DFT results

Crystal & Space group & Case & Theory & Result \\
\hline
BiPd & Cmc21 & -0.5% biaxial strain in the (001) plane & GGA-PBE & longest center-to-vertex distance in the Pd coordination polyhedron 3.336 angstrom; strain perpendicular to the (001) plane 0.617 % \\
GeSi5 & Pmma & at 4.5 GPa & GFN1-xTB (tight binding) & hole effective mass (harmonic mean over directions) 0.269 m0 \\